First-principles data

formula & space group & system & theory & result \\
\hline
SrCr4N4 & I4/m & j: 0.64, double counting: fixed, bands: r2scan, kelvin: 600 & r2SCAN+DMFT at 600 K with J = 0.64 eV and a fixed double counting, paramagnetic & energy gap from paramagnetic DMFT 0.0 eV; largest long-lived local moment along one axis in paramagnetic DMFT 0.83 Bohr magnetons; largest equal-time local moment ⟨m_z²⟩^(1/2) from dynamical mean-field theory (DMFT) 2.11 Bohr magnetons \\
ScOsO4 & P2_1/c & - & HSE06 hybrid DFT & calculated Eg 2.03 eV \\